- Hf5Zn [Cmmm], Mo substituting for Hf (site 1 of 3), 1 in 30: r²SCAN+D3(BJ)-ATM N(E) within ~0.4 eV of E<sub>F</sub> 0.920 states/eV per atom
- NiAs-type ScTe, W atom occupying a Sc lattice site (W<sub>Sc</sub>), 25% W: LDA N(E) within ~0.4 eV of E<sub>F</sub> 0.796 states/eV per atom
- Mg3AgIn12 [P4/mmm], neutral In vacancy (site 3 of 5), 32-atom cell: PBEsol N(E) within ~0.4 eV of E<sub>F</sub> 0.436 states/eV per atom
- orthorhombic URh₂Si₂ [Fmmm, no. 69], neutral U vacancy (VU), 30-atom host supercell: SOGGA N(E) within ~0.4 eV of E<sub>F</sub> 1.387 states/eV per atom, spin polarization P close to the Fermi level 5.27 %, total magnetic moment per cell 2.119 Bohr magnetons, largest atomic spin magnetic moment 1.801 Bohr magnetons
- Y<sub>2</sub>Rh<sub>3</sub>Cu [R-3m, no. 166]: LDA N(E) within ~0.4 eV of E<sub>F</sub> 0.748 states/eV per atom
- RuCo3Si4 [P4/mmm], neutral Co vacancy (site 1 of 2), 32-atom cell: MS1 N(E) within ~0.4 eV of E<sub>F</sub> 0.280 states/eV per atom, spin polarization P close to the Fermi level 32.71 %, total magnetic moment per cell 9.038 Bohr magnetons, largest atomic spin magnetic moment 1.042 Bohr magnetons
- PtNi<sub>3</sub>Al<sub>4</sub> [I4/mmm, no. 139], Sn atom occupying an Al lattice site (Sn<sub>Al</sub>), 1 in 16: rev-vdW-DF2 N(E) within ~0.4 eV of E<sub>F</sub> 0.423 states/eV per atom
- VCr2AlB4 [Pmmm], Fe substituting for Cr, 1 in 8: HISS N(E) within ~0.4 eV of E<sub>F</sub> 0.209 states/eV per atom
- TiMo3Se8 [P-6m2], I substituting for Se (site 2 of 4), 1 in 24: GFN1-xTB (tight binding) N(E) within ~0.4 eV of E<sub>F</sub> 0.437 states/eV per atom
- CoNi<sub>6</sub>Ge<sub>4</sub> [P3m1, no. 156]: r2SCAN N(E) within ~0.4 eV of E<sub>F</sub> 0.545 states/eV per atom
- Sr<sub>2</sub>CaLaIr [P4/mmm, no. 123], Au atom occupying an Ir lattice site (Au<sub>Ir</sub>), 1 in 6: HSE06 N(E) within ~0.4 eV of E<sub>F</sub> 0.679 states/eV per atom
- MgPtCu<sub>4</sub> [F-43m, no. 216]: rev-vdW-DF2 N(E) within ~0.4 eV of E<sub>F</sub> 0.353 states/eV per atom